Simulation summary

With DFT (r2SCAN), we obtain for the (010) surface of La5Sn2Ge (Pbam) (6.3 Å film) a density of electronic states g(E) within roughly 0.2 eV on either side of the Fermi level of 1.155 states/eV per atom.